First-principles data

crystal	symmetry	case	method	remark	result
cubic Mo3Si	No. 223	Br interstitial, lowest-energy site, Br coordinated by 1 Si and 3 Mo, host Si atoms pushed off their lattice sites, referenced to Br2 gas	RPBE on rescaled r2SCAN geometries	not checked against measurements; the small cell strains the interstitial, raising its energy	solution energy E_sol excluding zero-point energy 9.77 eV; dissolution energy with r2SCAN zero-point correction 9.81 eV
bare a-Al2O3	-	Cl atom (bonded to Ti; Cl-Ti 2.23 Å) of intact adsorbed TiCl4, at a coverage of 0.90/nm²	HSE06 ΔSCF on r2SCAN+rVV10 geometries	its lab check passed, but had no case like this; one small patch, and a learned potential made the glass; at best metastable, as a reacted form is lower	Cl 2p3/2 BE (vs. E_vac of the adsorbate-free surface, one-point calibration to experiment) 204.22 eV
quartz (SiO2)	No. 154	Hf atom occupying a Si lattice site neighboring the Li interstitial, charge 0, spin 1/2, about C2 symmetry, nucleus: O with 2 Si at 1.60 to 1.62 Å, 4.03 Å from the atom with the most spin, mean of 2 alike	PBEsol on HSE06 geometries	this charge is never the stable one	¹⁷O hyperfine coupling (A_xx + A_yy + A_zz)/3 -8.14 MHz; anisotropic ¹⁷O hyperfine coupling constant b (A∥ = a + 2b) -0.25 MHz; ¹⁷O quadrupolar coupling constant C_Q -4.85 MHz; net spin within the atom's Voronoi cell 0.008 electrons
gas-phase formation of W(PH2)Br4 and HBr from WBr5 and PH3 by protonolysis	-	-	ωB97M-V//ωB97X-D3(BJ)	-	Eckart κ(T) for the highest transition state at T = 100 °C 1.2; Eckart κ(T) for the highest transition state at T = 200 °C 1.1; Eckart κ(T) for the highest transition state at T = 300 °C 1.1; Eckart κ(T) for the highest transition state at T = 400 °C 1
SiH3CH3 on Si-terminated TaSi2(10-12) with a preadsorbed CH3 density of 7.9 × 10¹⁴ cm⁻²	-	surface cell area 1.53 nm²	r2SCAN+rVV10//rev-vdW-DF2	the same calculation in rev-vdW-DF2 missed its lab check on clean surfaces; the surface itself rearranges; the layer rearranges into a lower form than its reference; an adsorbed state may be short-lived	adsorption energy, with more negative values meaning stronger binding -0.14 eV
one Nb atom on free-standing monolayer h-BN with a 21.8° tilt boundary of pentagons and heptagons, with N-N bonds	-	where it lands from above	r2SCAN+rVV10	-	electrons lost by Nb according to Bader charge analysis 0.23 e; Hirshfeld spin moment of Nb 4.28 μB; total magnetic moment 5 μB; minimum Nb–N distance 2.32 angstrom
reaction Co(Me-amd)2* → Co(CH3NC(CH3)NCH2)(Me-amd)* + H* on Co/Si-terminated CoSi(100) precovered with 6.4 Cl per nm²	-	1.56 nm² cell, Me-amd: N,N'-dimethylacetamidinate	harmonic transition-state theory on rev-vdW-DF2	this method missed its lab check on clean surfaces' barriers; the barrier may be far too high, as the path may not begin at the reactant's lowest pose; the surface itself rearranges; the layer rearranges into a higher form than its reference, and a lower one may exist; the barrier may be too low, as DFT didn't follow the whole path; may be too fast, as any rise to the separated fragments isn't counted	log10(k_f/s⁻¹) at 200 °C 4.5; log10(k_f/s⁻¹) at 300 °C 6.0; log10(k_f/s⁻¹) at 400 °C 7.1; log10 of the reactive sticking coefficient at 300 °C, neglecting site blocking by the layer 0.0
reaction Ir(cod)(Cp)* → Ir(Cp)* + cod* on Ir(111) precovered with 7.4 O per nm²	-	1.61 nm² cell, cod: 1,5-cyclooctadiene	harmonic transition-state theory on optB88-vdW//rev-vdW-DF2	the same calculation in rev-vdW-DF2 missed its lab check on clean surfaces' barriers; DFT didn't follow the whole path; may be too fast, as any rise to the separated fragments isn't counted	log10(k_f/s⁻¹) at 200 °C 0.4; log10(k_f/s⁻¹) at 300 °C 2.8; log10(k_f/s⁻¹) at 400 °C 4.4
SiH2Cl2 on 1 ML Cl-capped Ge(111) (one Cl atop each top Ge)	-	adsorbed without dissociation, 0.80/nm²	RPBE-D3//r2SCAN+rVV10	not checked against measurements	E_ad (negative values indicate attraction to the surface) -0.23 eV
Re adatom on free-standing single-layer hexagonal BN with an SW defect	-	-	HSE06+rVV10 on r2SCAN+rVV10 geometries	the same calculation in r2SCAN+rVV10 missed its lab check	energy of the transition state for crossing the sheet, with the free atom as zero 0.76 eV; transition-state energy for passing through the sheet, relative to an adatom on the pristine sheet 0.97 eV
Ta(CH3)3Cl2 on Al-terminated Al3Ta(110) with a preadsorbed C2H5 density of 5.0 × 10¹⁴ cm⁻²	-	surface cell area 1.4 nm²	optB88-vdW//rev-vdW-DF2	the same calculation in rev-vdW-DF2 missed its lab check on clean surfaces; it binds differently on the clean surface	change in E_ads with respect to the pristine surface (positive = less strongly bound) 0.06 eV
amorphous In-Ga-Zn-O (In:Ga:Zn = 3:2:1)	-	14 O atoms (those within 4 Å of the defect) at an O vacancy (charge 0; the missing O was bonded to 1 In, 2 Ga and 1 Zn; nearest metals Ga at 1.8 Å, In at 1.8 Å, Zn at 2.5 Å, Ga at 2.5 Å and Ga at 3.5 Å)	r2SCAN	not checked against measurements; a learned potential made the glass	initial-state contribution to the mean oxygen 1s binding-energy shift from the same atoms in the absence of the defect 0.11 eV
monoclinic HfO2	No. 14	Ta atom occupying a Hf lattice site neighboring the N interstitial, charge +1, spin 1/2, about C1 symmetry, nucleus: Hf with 6 O at 2.03 to 2.24 Å and 1 N at 2.20 Å, 2.2 Å from the atom with the most spin	r2SCAN on HSE06 geometries	this charge is never the stable one	net spin within the atom's Voronoi cell 0.001 electrons
bare β-Si3N4(0001)	-	C atom (bonded to 2 H, N and C; C-N 1.52 Å, C-C 1.52 Å; one of 3 alike) of intact adsorbed SiH2(NEt2)2, coverage 0.67 per nm²	r2SCAN+rVV10	the surface is metastable, as it has a lower form; partly dissociated, with a bond stretched by over 18%; at best metastable, as a reacted form is lower	carbon–hydrogen bond length 1.09 angstrom; height h above the top non-H atom of the adsorbate-free slab 2.5 angstrom
cubic ZnTe	-	Cu atom occupying a Zn lattice site, energetically preferred configuration in each charge state	HSE06	not checked against measurements	relaxation volume of the defect with charge 0 -6.8 Å3; lower bound over defect orientations of the formation energy change per unit tensile biaxial strain in the (001) plane, defect charge 0 -25 meV/%; max. slope of formation energy vs. (001) biaxial tensile strain across orientational variants of the defect, charge 0 41 meV/%; lowest slope of formation energy vs. tensile strain among defect orientations, uniaxial stress along [110], charge 0 -12 meV/%; dE_f/dε for uniaxial stress ∥ [110] (ε > 0 in tension, q = 0, max. over orientations) 20 meV/%
zinc-blende ZnS(110) with 1 ML of H2S (one per surface Zn), one-third dissociated into SH and H	-	band of the S-H stretch of weakly hydrogen-bonded SH2 bonded to Zn (the higher in wavenumber of 2 such; one mode per cell) at the reacting site before the step S-H* + HfCl4 → S-HfCl3* + HCl, cell area 1.2 nm²	r2SCAN+rVV10	not checked against measurements	IR intensity per cell with the field normal to the surface 0.4 km/mol
gaseous InMeBr2	-	name: dibromo(methyl)indium	binary-encounter-Bethe (BEB) theory on Hartree-Fock orbitals with an ωB97M-V threshold	this method missed its lab check	peak total electron-impact ionisation cross-section 14.4 Å²
a-In-Zn-O (cation ratio In:Zn = 1:5)	-	Zn atom (bonded to 4 O; 3.56 Å from the defect) at an O vacancy (charge +2; the missing O was bonded to 2 In and 2 Zn; nearest metals Zn at 2.0 Å, In at 2.4 Å, Zn at 2.6 Å, In at 2.9 Å and Zn at 3.3 Å)	r2SCAN	not checked against measurements; a learned potential made the glass; without the cell's charged background, about 0.2 eV higher per unit of positive charge; with the core hole its sign may differ	initial-state Zn 1s core-level binding energy shift relative to the Zn average in the defect-free film 0.24 eV; Zn 1s binding energy shift in the initial-state approximation, relative to the same atom without the defect 0.06 eV
the reaction Cu(hfac)(cod)* → Cu(hfac)* + cod* on Al-terminated θ-CuAl2(001) precovered with 13.7 H per nm²	-	1.83 nm² cell, cod: 1,5-cyclooctadiene, hfac: hexafluoroacetylacetonate	r2SCAN+rVV10//rev-vdW-DF2	the same calculation in rev-vdW-DF2 missed its lab check on clean surfaces' barriers; the barrier may be too high, as the path starts above the reactants' lowest state; the surface itself rearranges; the layer rearranges into a higher form than its reference, and a lower one may exist; may include a further rebuilding of the surface; the path may rise further; any barrier to entering the layer is left out; only an estimate, as no saddle converged; further bonds break past the saddle	E_TS relative to the gas-phase reactant -2.18 eV
Mo(CO)6 on the unpassivated, Ti-terminated (111) surface of TiN	-	adsorbed without dissociation, 1.08/nm²	r2SCAN+rVV10	the slab's magnetism is unchecked; the slab's magnetism is probably much exaggerated	shortest Mo_ads–Ti_surf bond distance 2.66 angstrom; shortest O_ads–Ti_surf bond distance 2.04 angstrom; shortest C_ads–Ti_surf bond distance 2.10 angstrom; largest Mo-C bond length change, adsorbed minus free molecule 0.333 angstrom; largest C-O bond length change, adsorbed minus free molecule 0.265 angstrom
a-In-Zn-O (cation ratio In:Zn = 5:1)	-	O atom (bonded to 4 In; 3.64 Å from the defect) at interstitial H (charge -1; as a hydroxyl; nearest metals Zn at 2.6 Å, In at 2.6 Å, In at 2.7 Å, In at 2.8 Å and In at 2.8 Å)	r2SCAN	not checked against measurements; a learned potential made the glass; it may ionize in a larger cell; metals trap two of the electrons, and in HSE06 such forms are almost never as stable as charge +1; includes a lasting rearrangement of the glass; without the cell's charged background, about 0.2 eV higher per unit of positive charge; with the core hole its sign may differ	initial-state O 1s core-level binding energy shift relative to the O average in the defect-free film 0.24 eV; O 1s binding energy shift in the initial-state approximation, relative to the same atom without the defect -0.24 eV
cleavage of (CH3)3CNH2* into CH3C(CH2)(CH3)NH2* and H* on the (0001) face of ruthenium predosed with 1.9 chd per square nanometre	-	1.59 nm² cell, chd: 1,3-cyclohexadiene	rev-vdW-DF2	this method missed its lab check on clean surfaces' barriers; the clean surface's cell may differ in width	coverage-induced shift of the transition-state energy from its clean-surface value, both relative to the gas phase 0.39 eV
a-Ga-Zn-O (cation ratio Ga:Zn = 2:1)	-	O atom (neighbours Ga at 1.93 Å (which has 4 O), Ga at 1.94 Å (4 O), Zn at 2.03 Å (4 O), Ga at 2.09 Å (5 O); 3.52 Å from the defect) at an O vacancy holding one H (charge +1; as H on metal; the missing O was bonded to 3 Ga; nearest metals Ga at 1.6 Å, Ga at 2.7 Å, Ga at 3.2 Å, Ga at 3.4 Å and Zn at 3.4 Å)	r2SCAN	not checked against measurements; a learned potential made the glass; without the cell's charged background, about 0.2 eV higher per unit of positive charge; with the core hole its sign may differ	initial-state O 1s core-level binding energy shift relative to the O average in the defect-free film 0.20 eV; O 1s binding energy shift in the initial-state approximation, relative to the same atom without the defect -0.24 eV
intermediate in the aqueous oxidation of the Si-Ge bond of SiH3-GeH3 (a cluster model of SiGe) by H2O2 with F⁻	-	3 further explicit waters, etchant at 1 mol/L, its parts already together, multistep oxidation; at this point: adduct	B3LYP-D4/C-PCM	-	Si(central)–Ge(leaving) bond length 2.526 angstrom; interatomic distance between Si and O in the new bond 1.913 angstrom; angle between the newly bound group and the leaving group at the reaction center 175 °